Crystal & Space group & Theory & Result \\
\hline
brownmillerite-type Al$_{2}$Ca$_{2}$O$_{5}$ & - & HSE06 & calculated least direct gap 5.30 eV; calculated band gap with spin-orbit coupling 5.30 eV \\
SnTe$_{4}$Zn$_{2}$ & P-42m & r2SCAN+rVV10 & bulk modulus 37 GPa \\
CeN$_{2}$Sr & R-3m & r2SCAN+SOC & valence spin splitting 0.00 meV; valence spin splitting coefficient α 0.00 eV Å; conduction spin splitting 0.00 meV; conduction spin splitting coefficient α 0.00 eV Å \\
Cr$_{3}$GaSe$_{8}$Zn$_{2}$ & R-3m & r2SCAN & energy above hull 34 meV/atom; cohesive energy 3.41 eV/atom; density 5.55 g/cm³ \\
Pd$_{12}$Sn$_{3}$Y & P4/mmm & r2SCAN & field gradient Vzz (Y) 0.51 ×10²¹ V/m²; field gradient's asymmetry (Y) 0.00 \\
Mg$_{6}$PdZn$_{5}$ & P2/m & r2SCAN & width of hyperbolic range 0.00 eV; mean interband ε2 from 800 to 2500 nm 65 \\
Fe$_{14}$GaV & Cmmm & r2SCAN & mean Bader basin volume (V) 10.3 Å³; mean Bader basin volume (Fe) 11.9 Å³; mean Bader basin volume (Ga) 13.3 Å³ \\
Ni$_{3}$P$_{3}$Zr$_{2}$ & Pnma & r2SCAN & mean Bader basin volume (Zr) 13.0 Å³; mean Bader basin volume (Ni) 11.2 Å³; mean Bader basin volume (P) 17.3 Å³ \\
Ba2Pt3AuGa4 & P-4m2 & r2SCAN & electrons per atom (filled shells, Ga 4s) 1.4; band centre from the Fermi level (filled shells, Ga 4s) -6.33 eV; electrons per atom (filled shells, Ga 4p) 2.2; band centre from the Fermi level (filled shells, Ga 4p) -3.21 eV \\
AlMg$_{3}$Pt$_{12}$ & P4/mmm & r2SCAN & field gradient Vzz (Al) -0.25 ×10²¹ V/m²; field gradient's asymmetry (Al) 0.00; quadrupole coupling size (Al) 0.903 MHz; highest NQR line (Al) 0.271 MHz \\
Ir2PdZn8 & Cmmm & r2SCAN & resistivity times mean free path along worst axis 18.4 ×10⁻¹⁶ Ω m² \\
As$_{2}$La$_{4}$SbSe & P2/m & r2SCAN+rVV10 & resistivity times mean free path along worst axis 32.0 ×10⁻¹⁶ Ω m² \\
ordered SrBr$_{1.5}$Cl$_{0.5}$ & C2/m & r2SCAN+rVV10 & electron density of states mass 0.41 m_e; effective density of conduction states at 300 K 6.5e+18 per cm³; distance to the next conduction band 0.49 eV; hole mass 6.2 m_e; hole density of states mass 5.7 m_e; effective density of valence states at 300 K 3.4e+20 per cm³ \\
FeMg$_{14}$Y & Amm2 & r2SCAN & mean Bader basin volume (Y) 21.6 Å³; mean Bader basin volume (Mg) 19.4 Å³; mean Bader basin volume (Fe) 53.3 Å³ \\
Ca3SnTe4 & Cmmm & r2SCAN+rVV10 & electrons per atom (filled shells, Sn 5s) 1.9; band centre from the valence band top (filled shells, Sn 5s) -5.37 eV; electrons per atom (filled shells, Sn 5p) 1.8; electrons per atom (filled shells, Te 5s) 1.8; band centre from the valence band top (filled shells, Te 5s) -10.46 eV; electrons per atom (filled shells, Te 5p) 5.1 \\
HgMnSe$_{2}$ & P3m1 & r2SCAN+rVV10 & calculated least direct gap 0.51 eV; calculated band gap with spin-orbit coupling 0.00 eV \\
Cl$_{2}$S$_{2}$Sn$_{3}$ & C2/m & HSE06 & calculated least direct gap 1.80 eV; calculated band gap with spin-orbit coupling 1.31 eV; calculated least direct gap with spin-orbit coupling 1.74 eV \\
AuGe$_{2}$S$_{2}$ & C2/m & r2SCAN+rVV10 & electrons per atom (filled shells, Au 5d) 9.6; band centre from the Fermi level (filled shells, Au 5d) -4.57 eV; electrons per atom (filled shells, Ge 4s) 1.5; band centre from the Fermi level (filled shells, Ge 4s) -8.36 eV; electrons per atom (filled shells, Ge 4p) 2.4; electrons per atom (filled shells, S 3p) 4.4 \\
C$_{3}$H$_{3}$IO$_{2}$ & Cmce & r2SCAN+rVV10 & electron mass (along b) 1.5 m_e; electron mass (along c) 1.7 m_e; electron mass (along a) 3.0 m_e \\
Au$_{2}$Ga$_{5}$Ti$_{4}$ & P2/m & r2SCAN & volume 16.2 Å³ per atom \\
BHO$_{9}$P$_{2}$RbV & P2$_{1}$/c & r2SCAN+U & nearest neighbours (H–O) 0.96 Å; nearest neighbours (B–O) 1.46 Å; nearest neighbours (P–O) 1.52 Å; nearest neighbours (V–O) 1.96 Å; nearest neighbours (Rb–O) 2.95 Å \\
Cl$_{4}$OsY$_{4}$ & C2/c & r2SCAN & r2SCAN gap without the coupling 0.87 eV \\
YIr2GaB & Cmcm & r2SCAN & colour CIELAB (L*) 74; colour CIELAB (a*) 1; colour CIELAB (b*) 4; colour CIELAB (C*) 5 \\
Au$_{2}$MgSc$_{2}$ & P4/mbm & r2SCAN & interband ε2 (3 eV) 6.8; interband ε2 (5 eV) 8.7 \\